Calculated properties

When the decomposition of surface-bound CHCHCCHO to surface-bound CHCHCCO and hydrogen adatom on Ir(100) is calculated with optB88-vdW//rev-vdW-DF2 (remark: the same calculation in rev-vdW-DF2 missed its lab check), the activation energy from the adsorbed reactant is 0.74 eV.